Simulation summary

[ωB97M-V//r²SCAN+rVV10] a-Al2O3 with 7.2 F/nm², reaction F* + HfCl4 → Cl* + HfFCl3, 1.11 nm² cell (remark: r2SCAN+rVV10 missed its lab check on barriers; a higher saddle may lie on the way; a lower path may exist; one patch of a glass that a learned potential made; other bonds change too; the saddle may be that of another motion; the slab has a lower form): transition-state energy (relative to the separated reactants) = -0.79 eV